First-principles data

r2SCAN run on monoclinic intermetallic La3Au4Al7 in C2/m finished: elastic stiffness C11 = 164 GPa, elastic stiffness C12 = 50.0 GPa, elastic stiffness C13 = 50.8 GPa, elastic stiffness C22 = 178 GPa, elastic stiffness C23 = 68.2 GPa, elastic stiffness C33 = 154 GPa
r2SCAN+rVV10 run on triclinic C6H15ClN2S in P-1 finished: energy separation between the two highest valence bands = 0.00 eV